DFT results

formula, space group, method, theoretical band gap [eV]
ZnCdGeSiO6, "R3, #146", PBE0@PBE, 4.95